{"formula": "single Mo adatom on Cu(111) with Cr in a quarter of its top layer", "xc": "PBEsol", "remark": "functionals disagree on its spin; the added element's arrangement is assumed", "adatom–Cu bond length (shortest) at the lowest-barrier diffusion transition state [angstrom]": 2.38, "saddle-point height over the outermost atom of the clean surface, lowest-energy hopping path [angstrom]": 1.68, "Bader charge at the transition state of the lowest-barrier hop [e]": 0.26, "magnitude of the adatom's Hirshfeld magnetic moment (spin only) at the easiest hop's transition state [μ_B]": 3.07}